First-principles data

compound, symmetry, system, functional, strain energy [meV atom⁻¹], average in-plane stress (σxx + σyy)/2 (tensile > 0) [GPa]
SnSi11, C222, (001) plane strained biaxially by +0.75%, PET-MAD-S 1.6 (machine-learned potential), 0.978, 1.276